PET-MAD-S 1.6 (machine-learned potential) gives lead incorporated on the tin sublattice in Sn2Li2Se3 [P-1, #2] (sublattice concentration 1/10) an energy of substitution of -0.50 eV.
r²SCAN gives a (100) slab of TlHgCl [P4/nmm, #129] (6.5-Å-thick slab) a calculated electronic band gap of 2.35 eV.
r²SCAN predicts that a (010) slab of Cu2AgCa2 [C2/c, #15] (11.1-Å-thick slab) has a work function φ of 3.10 eV.
MACE-MPA-0 (machine-learned potential) predicts that a (001) slab of Ru6V5Mg [Immm, #71] (12.6-Å-thick slab) has an E_surf of 2.56 J m-2.
HSE gives a neutral hydrogen interstitial in ZnAg2Ca3 [Cmmm, #65] (24-atom simulation cell, with respect to the elemental phases) (remark: doubtful: it includes the strain energy of another functional's geometry) a formation energy E_f of -0.31 eV.
AM05 gives RuY7O12 [P-1, #2] (long dopant–dopant distance) (remark: doubtful) a calculated widest DOS gap near the Fermi level EF of 0.813 eV.
GGA-PBEsol gives a (100) slab of Sc5AsSe5 [C2/m, #12] (17.1-Å-thick slab) a near-Fermi-level density of states (DOS, window half-width ≈ 0.2 eV) of 0.410 states/eV per atom.
DFT-LDA predicts that NiIr2O6 [P4_2/mnm, #136] has a near-Fermi-level density of states (DOS, window half-width ≈ 0.4 eV) of 0.630 states/eV per atom, a spin polarization ratio near the Fermi energy of 8.33 % and a maximum atom-resolved spin moment of 0.802 Bohr magnetons.
HSE predicts that a neutral nitrogen interstitial in Rh3V [P6_3/mmc, #194] (in the vanadium-rich limit, using a cell of 24 atoms) (remark: doubtful: it includes the strain energy of another functional's geometry) has a formation energy E_f of 0.93 eV.
r2SCAN+D3(BJ) gives a neutral silver-on-tin antisite in SnAgNb4C2 [P-6m2, #187] (32-atom simulation cell, with respect to the elemental phases) a formation energy E_f of 0.06 eV.
HSE gives arsenic incorporated on the carbon sublattice (site 2 of 2) in 4H-SiC (x_As = 6.25%) a calculated widest DOS gap near the Fermi level EF of 0.782 eV and a calculated occupied-unoccupied gap of 0.000 eV. Measurements on undoped SiC (4H, P63mc) find a band gap of 3.23 eV (approximate).
rMS-RPBEl gives a (110) slab of AgAuYCa [F-43m, #216] (10.1-Å-thick slab) a near-Fermi-level density of states (DOS, window half-width ≈ 0.2 eV) of 0.774 states/eV per atom.